Calculated properties

intermetallic Y2InSn2(100) surface [P4/mbm], film thickness 15.4 Å | hybrid DFT (HSE06) | work function Φ 3.39 eV
Mn6Co5Pt [Immm], (001) surface, 12.1 Å film | DFT (r2SCAN) | work function Φ 4.31 eV
La2WMoC3 (lanthanum tungsten molybdenum carbide) [Cm], (010) facet, film thickness 5.1 Å | HISS | work function Φ 2.77 eV
Ga2Al [P4/mmm], (001) surface, 6.1 Å film | DFT (LDA) | work function Φ 4.71 eV
intermetallic Eu5Pd2(001) surface [C2/c], film thickness 7.6 Å | DFT (r2SCAN) | work function Φ 2.77 eV
intermetallic BaMg5Pt2(010) surface [Immm], film thickness 12.2 Å | hybrid DFT (HSE06) | work function Φ 3.09 eV
SrCoSi (strontium cobalt silicide) [P4/nmm], (100) facet, film thickness 3.9 Å | DFT (r2SCAN) | work function Φ 3.89 eV
NbRuCu [I4mm], (110) surface, 4.6 Å film | BEEF-vdW | work function Φ 4.78 eV
intermetallic Ta4Rh, film with its surfaces parallel to the (110) planes, approximately 10 Å thick, {310} in cubic notation | DFT-PBEsol | work function Φ 4.13 eV
HfCoSi (hafnium cobalt silicide) [I4/mmm], (100) facet, film thickness 3.7 Å | DFT-PBEsol | work function Φ 4.51 eV
intermetallic NiCu4, film with its surfaces parallel to the (110) planes, approximately 8 Å thick, {210} in cubic notation | vdW-DF-cx | work function Φ 4.42 eV
intermetallic Ba6Sr8Ca(10-11) surface [R-3], film thickness 8.6 Å | DFT-PBEsol | work function Φ 2.39 eV
Mn5Ge (manganese germanide), film with its surfaces parallel to the (100) planes, ca. 7 Å thick | DFT (LDA) (remark: doubtful) | work function Φ 4.60 eV
intermetallic MnGaSn, film with its surfaces parallel to the (001) planes, approx. thickness 12 Å, Zn instead of the outermost Sn | DFT-PBEsol | work function Φ 3.60 eV
intermetallic PdAu(100) surface [Pmma], film thickness 7.0 Å | DFT-PBEsol | work function Φ 5.48 eV
Ti2CF2 [P-3m1], free-standing 2D crystal, 2L | rVV10 | work function Φ 4.90 eV
CaSc4Zn5 [P4/mmm], (101) surface, 9.9 Å film | hybrid DFT (HSE06) | work function Φ 3.43 eV
intermetallic NbW2(10-10) surface [P-3m1], film thickness 11.7 Å | rev-vdW-DF2 | work function Φ 4.42 eV
intermetallic CaPtGa2, film with its surfaces parallel to the (010) planes, approx. thickness 10 Å, Eu instead of the outermost Ca | hybrid DFT (HSE06) | work function Φ 2.68 eV
intermetallic TiTaMoAl(110) surface [P4mm], film thickness 4.6 Å | hybrid DFT (HSE06) | work function Φ 4.97 eV
Nb4SbSe8 [F-43m], (001) surface, 5.3 Å film | HISS | work function Φ 5.29 eV
intermetallic Ti4Nb3Pt2, film with its surfaces parallel to the (10-10) planes, film thickness ~8 Å, plane indexed on the ordered lattice, Au replacing the outermost Pt atoms | DFT (r2SCAN) | work function Φ 3.95 eV
YbFe2Ge2 (ytterbium iron germanide) [I4/mmm], (100) facet, film thickness 7.7 Å | hybrid DFT (HSE06) (remark: doubtful) | work function Φ 3.93 eV
Sb2Se3, Bi substituting for Se (site 1 of 2) in a sheet, 1 in 18 | DFT (r2SCAN) (remark: doubtful: the result may have an error that comes from the set-up or the analysis) | work function Φ 4.48 eV
ScHf4Zn5 [P4/mmm], (110) surface, 6.9 Å film | DFT-PBEsol | work function Φ 4.24 eV
SrPtCuAs2 [P4/nmm], (100) surface, 6.5 Å film | hybrid DFT (HSE06) | work function Φ 4.21 eV
intermetallic Pt3Cu2(110) surface [P4/m], film thickness 17.2 Å | DFT-PBEsol | work function Φ 5.01 eV
AlB2-type ZrB2(10-11) surface, film thickness 10.8 Å | DFT (r2SCAN) | work function Φ 4.10 eV; vs expt.: ZrB2 (P6/mmm): work function = 3.74 eV (298 K)
intermetallic Ti5Co3Al2(110) surface [P4/mmm], film thickness 6.1 Å | DFT-PBEsol | work function Φ 4.19 eV
HfZrTa2Si2 (hafnium zirconium tantalum silicide), film with its surfaces parallel to the (100) planes, approx. thickness 8 Å, Mo instead of the outermost Ta | DFT-PBEsol | work function Φ 4.29 eV
intermetallic Y2RhNiAl, film with its surfaces parallel to the (100) planes, film thickness ~8 Å, plane indexed on the ordered lattice, Zn replacing the outermost Al atoms | DFT (r2SCAN) | work function Φ 3.44 eV
Ti(11-20) surface [R-3m], film thickness 7.2 Å | optB86b-vdW | work function Φ 3.46 eV; vs expt.: Ti (P63/mmc): work function = 4.1 eV (approximate value, photoelectric threshold)